We ran r²SCAN on BaTe₃ (space group P4̄2₁m) and found that its B0 is 26 GPa.